Computed values

formula & symmetry & case & theory & remark & electron effective mass m* [m₀] \\
\hline
WMoS₃Se & #160 & - & rev-vdW-DF2 & - & 0.67 \\
MgCd₂ZnS₄ & #6 & - & LDA & - & 0.16 \\
Ga₅InN₆ & #156 & (0001)-plane biaxial strain: +1% & r2SCAN+rVV10 & - & 0.15 \\
Ga₂Al₃P₃As₂ & #8 & (100)-plane biaxial strain: -1.5% & LDA & - & 0.34 \\
CdZnGe2O6 & R3 & - & r2SCAN & - & 0.24 \\
PbCdSSe & #156 & - & mBJ & - & 0.48 \\
La₃YO₆ & #8 & - & BLYP+D3(BJ)-ATM & doubtful & 1.63 \\
Sc₂ZnGeO₆ & #187 & - & RPBE & - & 0.49 \\